Computed values

## amorphous InGaZnO4, Zn atom (bonded to 4 O; 3.72 Å from the defect) at interstitial H (charge +1; as a hydroxyl; nearest metals Zn at 2.3 Å, Ga at 2.4 Å, Zn at 2.8 Å, In at 3.0 Å and Ga at 3.1 Å)
LAK on r2SCAN geometries results
remark: such values missed their lab check; a learned potential made the glass; the structure isn't a minimum in HSE06; includes a lasting rearrangement of the glass
⁶⁷Zn quadrupolar coupling constant C_Q: 22.6 MHz